DFT results

Ta2WN3 in R32
functional: PET-OMAD-S (machine-learned potential)
transverse elastic wave velocity in the polycrystal: 3.515 km s⁻¹
elastic Debye temperature θD: 532.0 K

Hg2MnZnS2Se2 in P1, #1
functional: DFT-PBEsol
transverse elastic wave velocity in the polycrystal: 1.625 km s⁻¹
elastic Debye temperature θD: 189.4 K

Ca2CdTe2S in Immm, #71
functional: DFT-PBEsol
transverse elastic wave velocity in the polycrystal: 2.261 km s⁻¹
elastic Debye temperature θD: 248.8 K

VWRhPt in Pmmm, #47
functional: HSEsol
transverse elastic wave velocity in the polycrystal: 3.377 km s⁻¹
elastic Debye temperature θD: 465.5 K

Pt2Cu3Ni3 in Fmmm
functional: EAM (force field)
transverse elastic wave velocity in the polycrystal: 2.148 km s⁻¹
elastic Debye temperature θD: 317.5 K

In2Al2P3Sb in R3m
functional: hybrid DFT (HSE06)
transverse elastic wave velocity in the polycrystal: 3.005 km s⁻¹
elastic Debye temperature θD: 340.0 K

ordered Sn0.25Ge0.25Si0.5O2 in Cmmm, #65
functional: DFT-PBEsol
transverse elastic wave velocity in the polycrystal: 5.077 km s⁻¹
elastic Debye temperature θD: 799.5 K

KRb2TlCl6 in R-3
functional: DFT-PBEsol
transverse elastic wave velocity in the polycrystal: 1.101 km s⁻¹
elastic Debye temperature θD: 116.2 K